Computed values

crystal; system; method; integrated spin density summed over all Al sites [electrons]; integrated spin density summed over all Li sites [electrons]; integrated spin density summed over all Mg sites [electrons]; integrated spin density summed over all N sites [electrons]
wurtzite aluminium nitride; Mg_Al-Li_Al complex, net charge 0, electron spin 3/2, roughly Cs local symmetry; PBEsol on HSE06 geometries; 0.05; 0.09; 0.01; 2.84